Computed values

| formula | symmetry | method | result |
|---|---|---|---|
| Rb2NaPuCl6 | P21/c | r2SCAN+U | site moments (Pu) 4.71 μB |
| Tl2MgCr3F12 | R-3m | r2SCAN+U | site moments (Cr) 2.67 μB |
| FeInAlF6 | C2 | r2SCAN+U | site moments (Fe) 3.50 μB |
| CrCoNiGa | F-43m | r²SCAN | site moments (Cr) 2.43 μB; site moments (Co) 1.17 μB; site moments (Ni) 0.53 μB; site moments (Ga) -0.06 μB |